DFT results

Calculations on orthorhombic RuIr$_3$Sc$_2$As$_4$ (No. 21) with r2SCAN (remark: doubtful: the cell and its end members may not have kept one structure) yield an energy of mixing from ScRu2As2 and ScIr2As2 in the I4/mmm structure of -10.87 meV/atom.